DFT results

* LaIrGe (space group #194): OFR2 density of states within about 0.4 eV of the Fermi energy 0.804 states/eV per atom
* TiTaWRu (space group #99): hybrid DFT (HSE06) density of states within about 0.4 eV of the Fermi energy 0.446 states/eV per atom
* LaIrSbO6 (space group P312): hybrid DFT (HSE06) (remark: doubtful: it includes the strain energy of another functional's geometry) formation energy -1.84 eV/atom
* Pd13Ni2(010) surface (space group #2), 12.6-Å-thick slab: DFT (PBEsol) net magnetic moment μ 0.42 μB per atom
* MgAl2GeN4 (space group #6), neutral Mg_Ge defect, periodic cell with 32 atoms: DFT (LDA) net spin magnetic moment per cell 1.998 Bohr magnetons, largest local spin magnetic moment μ_spin 0.568 Bohr magnetons
* RbCrSe2(11-20) surface (space group #164), 3.8-Å-thick slab: DFT (PBEsol) surface energy σ 0.37 J m⁻²
* MgSc2CSb (space group #10), Si_C defect, 1 in every 6 substituted: DFT (PBEsol) energy of substitution 2.03 eV
* TiNb4TaC6 (space group #1), neutral V_Nb defect (site 4 of 4), periodic cell with 36 atoms: DFT (PBEsol) (remark: doubtful: it relaxed to a cell whose proportions differ from the given one's by over 8%) density of states within about 0.4 eV of the Fermi energy 0.306 states/eV per atom
* PtNi3O6 (space group #146), Pd_Ni defect (site 3 of 3), 1 in every 12 substituted: r²SCAN+rVV10 net spin magnetic moment per cell 0.000 Bohr magnetons, largest local spin magnetic moment μ_spin 1.659 Bohr magnetons
* YScTi2V2Ir4 (space group #21): vdW-DF3-opt2 formation energy -0.64 eV/atom
* HfZr2CN2(100) surface (space group #139), 9.7-Å-thick slab: hybrid DFT (HSE06) density of states within about 0.2 eV of the Fermi energy 0.326 states/eV per atom
* ThIn2PbTe4 (space group #10), Tl_In defect (site 1 of 2), 1 in every 8 substituted: hybrid DFT (HSE06) (remark: doubtful: it includes the strain energy of another functional's geometry) energy of substitution -0.42 eV